Simulation summary

- V2IrC (vanadium iridium carbide) in P63/mmc, no. 194: r2SCAN meta-GGA compression modulus 293 GPa
- ThRu2 intermetallic in Fd-3m, no. 227: r2SCAN meta-GGA ρ 12.94 g/cm^3, E_hull (compound itself excluded from the hull) 59 meV/atom, E_coh 6.48 eV atom⁻¹, DOS(E_F) 1.06 per eV per atom
- Ag3Au3In intermetallic in P63/m, no. 176: r2SCAN meta-GGA compression modulus 117 GPa
- Al5C3N in P63mc, no. 186, (10-10) surface: r2SCAN meta-GGA VBM depth below vacuum 4.14 eV
- Sr2Sn intermetallic in Pnma, no. 62: HSE06 hybrid DFT net magnetic moment μ 0.00 μ_B/atom
- TiTa4 intermetallic in C2/m, no. 12: r2SCAN meta-GGA V/N 17.9 Å³ per atom
- Mg5Se4S in I-4, no. 82, (130) surface: r2SCAN meta-GGA γ_surf 0.67 J m-2
- cadmium silicon phosphide in I-42d, no. 122: r2SCAN+rVV10 V/N 21.1 Å³ per atom
- CuPdS2 (copper palladium sulfide) in Pmna, no. 53: the RPA on formation and cohesion (on r2SCAN's orbitals) atomisation energy per atom within the random phase approximation (RPA) 3.37 eV atom⁻¹, compound formation energy from RPA total energies -0.291 eV atom⁻¹
- mercurous nitrate in P21, no. 4: r2SCAN+rVV10 modulus of rigidity (G) 8 GPa, elastic modulus (E) 22 GPa
- paramontroseite vanadium dioxide in Pnma, no. 62: HSE06 hybrid DFT calculated VBM–CBM gap 2.38 eV; vs expt.: VO2 (monoclinic, P21/c): optical gap = 0.62 eV (semiconducting phase, just below the 340 K transition, optical measurements)
- ScCu2 intermetallic in I4/mmm, no. 139: r2SCAN meta-GGA modulus of rigidity (G) 46 GPa, elastic modulus (E) 122 GPa
- BiThTe (bismuth thorium telluride) in P4/nmm, no. 129: r2SCAN+rVV10 ρ 10.13 g/cm^3, E_hull (compound itself excluded from the hull) -32 meV/atom, E_coh 4.89 eV atom⁻¹, DOS(E_F) 0.48 per eV per atom
- CaAs3 (calcium arsenide) in P-1, no. 2, (01-1) surface: r2SCAN+rVV10 γ_surf 0.76 J m-2
- Zr2MnFe3 in P63/mmc, (11-22) surface: r2SCAN meta-GGA γ_surf 2.23 J m-2
- half-Heusler ZrCoBi: HSE06 hybrid DFT calculated direct band gap 2.31 eV
- CdZnGe2P4 in I-4, no. 82: HSE06 hybrid DFT calculated VBM–CBM gap 1.86 eV
- SrGaAsO in P63mc: derived from DFT (r2SCAN) E_g (r2SCAN starting point of G0W0) 1.78 eV
- Ca3CoRhO6 (calcium cobalt rhodium oxide) in R-3c, no. 167: r2SCAN meta-GGA calculated VBM–CBM gap 0.06 eV
- B in Pnnm: HSE06, without spin-orbit coupling calculated cell absorber E_g 2.21 eV; vs expt.: band gap = 2.1 eV (γ (orthorhombic))
- MnRu3 intermetallic in P63/mmc, no. 194, NSP calculation: r2SCAN meta-GGA V/N 12.8 Å³ per atom
- Na5SiP3 in P21/c, no. 14: r2SCAN meta-GGA V/N 20.8 Å³ per atom
- forsterite (Mg2SiO4) in Pnma: diffusion Monte Carlo on cohesion (with LDA's fixed nodes) diffusion Monte Carlo cohesive energy 5.81 eV atom⁻¹
- Cs2Hg3I8 (cesium mercury iodide) in Cm, no. 8, gap: HSE06, wavelength: 589, thickness: 500: an independent-particle absorption spectrum (r2SCAN, shifted to HSE06's gap) calculated absorption onset offset E_onset − E_g 0.05 eV, optical constant n at 589 nm 2.16, birefringence (λ = 589 nm) 0.127
- CoFe2O4 in Imma: r2SCAN+U modulus of rigidity (G) 72 GPa, elastic modulus (E) 192 GPa
- CrTiBr6 (chromium titanium bromide) in P-31c, no. 163: r2SCAN+U+rVV10 ρ 4.32 g/cm^3, E_hull (compound itself excluded from the hull) 6 meV/atom
- BGGS in P1, no. 1, NSP calculation: HSE06 hybrid DFT V/N 23.9 Å³ per atom
- BaSr3Si4O12 in C2: r2SCAN meta-GGA compression modulus 92 GPa
- KSnSb (potassium tin antimonide) in P63mc, no. 186: r2SCAN meta-GGA compression modulus 24 GPa
- o-silicon phosphide: r2SCAN+rVV10 ρ 2.36 g/cm^3, E_hull (compound itself excluded from the hull) -43 meV/atom, E_coh 4.35 eV atom⁻¹; vs expt.: density = 2.4 g/cm³ (powder)
- Na4CuO3 (sodium copper oxide) in Cc, no. 9: r2SCAN+U+rVV10 ρ 2.97 g/cm^3, E_hull (compound itself excluded from the hull) 39 meV/atom
- Sc3FeGe3 (scandium iron germanide) in C2/m, no. 12: r2SCAN meta-GGA modulus of rigidity (G) 64 GPa, elastic modulus (E) 158 GPa